{"compound": "Sr", "space_group": "Fm-3m", "experiment": "a = 6.09 Å (fcc, 293 K)", "method": "r²SCAN", "a [Å]": 6.116}